First-principles data

When Ra3SrTe4 (space group Cmmm) is calculated with TASK, the hole mass (harmonic mean over directions) is 0.516 m_e.
When SrAuSF (space group P4/nmm) is calculated with PBEsol (remark: doubtful), the hole mass (harmonic mean over directions) is 0.516 m_e.
When SrIrO6I (space group P312) is calculated with r2SCAN, the hole mass (harmonic mean over directions) is 2.644 m_e.
We ran r2SCAN on Sc2GaAl2N5 (space group R3m) and found that its hole mass (harmonic mean over directions) is 0.724 m_e.
We ran PBEsol on In6P5As (space group P-4m2) and found that its hole mass (harmonic mean over directions) is 0.089 m_e, its shear modulus (Hill average) is 31.28 GPa, its Young's modulus (Hill average) is 80.86 GPa, its elastic constant C11 is 113.8 GPa and its elastic constant C12 is 29.85 GPa.
When PbCd4Se5 (space group Imm2) is calculated with LDA, the hole mass (harmonic mean over directions) is 2.224 m_e.
When KGaGeSeS3 (space group P1) is calculated with r2SCAN+D3(BJ)-ATM, the hole mass (harmonic mean over directions) is 1.126 m_e.
When La5LiS8 (space group I-4) is calculated with PBEsol, the hole mass (harmonic mean over directions) is 0.948 m_e.
When Sb2SSeTe (space group P21/m) is calculated with HSE06+D3(BJ) (remark: doubtful: the gap is so narrow that the bands may be inverted), the hole mass (harmonic mean over directions) is 0.116 m_e.
When Sr3Ca5N4F4 (space group Cm) is calculated with PBEsol (remark: doubtful), the hole mass (harmonic mean over directions) is 2.174 m_e.
When Ba2CdH6 (space group Fm-3m) is calculated with r2SCAN, the hole mass (harmonic mean over directions) is 0.392 m_e.
When LuAgSe2 (space group P2/m) is calculated with TASK, the hole mass (harmonic mean over directions) is 0.386 m_e.